Calculated properties

hybrid DFT (HSE06) gives Zr6GeBi2 in #189 (remark: doubtful: it includes the strain energy of another functional's geometry) an energy of formation of -0.64 eV per atom.

MACE-MPA-0 (machine-learned potential) predicts that Ga6AlN7 in R3m has an energy of formation of -0.65 eV per atom.

DFT (LDA) predicts that HfTiSnS6 (hafnium titanium tin sulfide) in #146 (remark: doubtful: it includes the strain energy of another functional's geometry) has an energy of formation of -1.12 eV per atom.

DFT-PBEsol predicts that MnFe2Co2 in Fmmm has an energy of formation of 0.08 eV per atom.

r²SCAN+rVV10 gives a sheet of TiSn4S9Se in Cm (1 layer) an energy of formation of -0.68 eV per atom.

DFT-PBEsol predicts that intermetallic TaW2Sn in #40 has an energy of formation of 0.11 eV per atom.

hybrid DFT (HSE06) gives ZrNiB4 in Cmmm (remark: doubtful: it includes the strain energy of another functional's geometry) an energy of formation of -0.61 eV per atom.

hybrid DFT (HSE06) predicts that K2NaNbSe4 in I-42m has an energy of formation of -1.18 eV per atom.

DFT (r2SCAN) gives LaRhGe (lanthanum rhodium germanide) in #109 an energy of formation of -0.97 eV per atom.

hybrid DFT (HSE06) predicts that Mn2Sc2CSi2 in #139 (remark: doubtful: it includes the strain energy of another functional's geometry) has an energy of formation of -0.47 eV per atom.

AM05 gives SrLaCu2Ga12 in I4/mmm (remark: doubtful: it includes the strain energy of another functional's geometry) an energy of formation of -0.36 eV per atom.

MACE-MPA-0 (machine-learned potential) gives Sc4Cu5Ag in Amm2 an energy of formation of -0.24 eV per atom.

PET-OMat-S (machine-learned potential) gives intermetallic Ti2NbSn in #40 an energy of formation of -0.27 eV per atom.

hybrid DFT (HSE06) predicts that NiZrGe half-Heusler (remark: doubtful: it includes the strain energy of another functional's geometry) has an energy of formation of -0.90 eV per atom.

hybrid DFT (HSE06) gives RuPt in R-3m (remark: doubtful: it includes the strain energy of another functional's geometry) an energy of formation of 0.13 eV per atom.

r²SCAN+D3(BJ) predicts that Ga5NP3As in #160 has an energy of formation of -0.36 eV per atom.

r²SCAN+D3(BJ) predicts that a sheet of HfTaTi2Se8 in C2/m (1 layer) has an energy of formation of -1.17 eV per atom.

hybrid DFT (HSE06) gives Co3RhAs4S4 in R3 an energy of formation of -0.58 eV per atom.

GAM gives Ti6Al2O (titanium aluminum oxide) in #164 (remark: doubtful: it includes the strain energy of another functional's geometry) an energy of formation of -0.74 eV per atom.

DFT-PBEsol gives In8AlGaP4Sb6 in C2 (remark: doubtful: it relaxed to a cell whose proportions differ from the given one's by over 8%) an energy of formation of -0.10 eV per atom.

DFT (r2SCAN) gives intermetallic Ca3Co4Ga2 in #12 an energy of formation of -0.14 eV per atom.

DFT-PBEsol gives Al3B4N6As in #160 an energy of formation of -0.77 eV per atom.

N12 predicts that SnCs2Cl4Br2 in #139 (remark: doubtful: it includes the strain energy of another functional's geometry) has an energy of formation of -1.41 eV per atom.

DFT-PBEsol predicts that MgCu2In2S5 (magnesium copper indium sulfide) in #8 has an energy of formation of -0.69 eV per atom.

DFT (r2SCAN) predicts that intermetallic WPd8 in #139 has an energy of formation of -0.11 eV per atom.

r²SCAN+D3(BJ) gives TaNb3Sn2O12 (tantalum niobium tin oxide) in #1 an energy of formation of -2.64 eV per atom.

hybrid DFT (HSE06) predicts that intermetallic Ir5Co9 in #156 (remark: doubtful) has an energy of formation of -0.12 eV per atom.

rVV10 gives AlGeTe3 in P-31m an energy of formation of -0.21 eV per atom.

GAM predicts that intermetallic PdNi2Sn4 in #166 (remark: doubtful: it includes the strain energy of another functional's geometry) has an energy of formation of -0.17 eV per atom.

DFT (r2SCAN) gives Fe2MnGeN in I4/mcm (remark: not the ground state; doubtful) an energy of formation of -0.09 eV per atom.

DFT (LDA) gives Zr4S5SeTe2 in #6 (remark: doubtful: it includes the strain energy of another functional's geometry) an energy of formation of -1.42 eV per atom.

LAK predicts that Pt3TeSe3S2 in Cm (remark: doubtful: it includes the strain energy of another functional's geometry) has an energy of formation of -0.40 eV per atom.